Calculated properties

[rev-vdW-DF2] ordered W₀.₅Mo₀.₅O₃ (space group Pm, monoclinic), W-site vanadium, 1 in 4: substitution energy = 1.4 eV
[r2SCAN+D3(BJ)+SOC] WNbS₂Se₂ (space group P3m1, trigonal), P_S center (next to 3 W), 1 in 8 (remark: doubtful: it includes the strain energy of another functional's geometry): substitution energy = 1.8 eV
[r2SCAN] GeSc₂Se₂Te₂ (space group R3m, rhombohedral), P_Se center (3-fold site), 1 in 8 (remark: doubtful: it includes the strain energy of another functional's geometry): substitution energy = 1.7 eV
[SevenNet-l3i5 (machine-learned potential)] InGa₅N₆ (space group Cm, monoclinic), C_N center (site 1 of 6), 1 in 18: substitution energy = 2.6 eV
[SCAN] GaAl₄As₃Sb₂ (space group Cm, monoclinic), Sn_Sb center (site 1 of 2), 1 in 6 (remark: doubtful: it includes the strain energy of another functional's geometry): substitution energy = 1.2 eV
[PBEsol] fcc iridium, Pt_Ir center, 1 in 27: substitution energy = 0.3 eV
[r2SCAN+D3(BJ)-ATM] GeSi₂C₂Sn (space group Cm, monoclinic), Ga_Si center, 1 in 10: substitution energy = 0.4 eV
[PBE+D4] In₂AlP₂Sb (space group P3m1, trigonal), Te_P center (next to 1 Al and 3 In), 1 in 8: substitution energy = 0.7 eV